Calculated properties

| formula | symmetry | case | functional | result |
|---|---|---|---|---|
| Ge2N2O | Cmc21 | +3% uniaxial strain along [010], other dimensions held | r2SCAN | average nearest-neighbor distance ⟨d_NN⟩ 1.786 angstrom; minimum first-shell coordination distance d_min of O 1.760 angstrom; maximum first-shell bond length around oxygen 1.760 angstrom |
| Hf2SiN4 | P-3m1 | on the lattice of Hf2CN4 | r2SCAN | average nearest-neighbor distance ⟨d_NN⟩ 1.847 angstrom; mean distance between the silicon site and the 2 closest atoms 1.564 angstrom |
| scandium nickel germanide ScNi2Ge2 | No. 139 | on the lattice of ScNi2Si2 | PBEsol | average nearest-neighbor distance ⟨d_NN⟩ 2.383 angstrom; mean distance between the germanium site and the 5 closest atoms 2.262 angstrom |
| Tl3SbSe3 | No. 160 | on the lattice of Tl3AsSe3 | PBEsol | average nearest-neighbor distance ⟨d_NN⟩ 2.784 angstrom; mean distance between the antimony site and the 3 closest atoms 2.585 angstrom |
| intermetallic YCo2Ag | No. 123 | on the lattice of ScCo2Ag | PBEsol | average nearest-neighbor distance ⟨d_NN⟩ 2.668 angstrom; mean distance between the yttrium site and the 12 closest atoms 2.691 angstrom |
| Sc2CH2 | No. 164 | +1% biaxial strain in the (0001) plane, other dimensions held | r2SCAN | average nearest-neighbor distance ⟨d_NN⟩ 2.166 angstrom; minimum first-shell coordination distance d_min of Sc 2.129 angstrom; maximum first-shell bond length around scandium 2.317 angstrom |
| L12 NbIr3 | - | +2.25% biaxial strain in the (001) plane, other dimensions held | r2SCAN | average nearest-neighbor distance ⟨d_NN⟩ 2.788 angstrom; minimum first-shell coordination distance d_min of Ir 2.788 angstrom; maximum first-shell bond length around iridium 2.819 angstrom |
| CsLi2As | Pmmn | on the lattice of CsLi2Sb | PBEsol | average nearest-neighbor distance ⟨d_NN⟩ 2.880 angstrom; mean distance between the arsenic site and the 6 closest atoms 2.723 angstrom |